DFT results

| formula | symmetry | functional | HSE06-calculated average altermagnetic (AM) splitting of opposite-spin bands [eV] |
|---|---|---|---|
| tetragonal O8Ti3V2 | P42/nnm | HSE06 | 0.048 |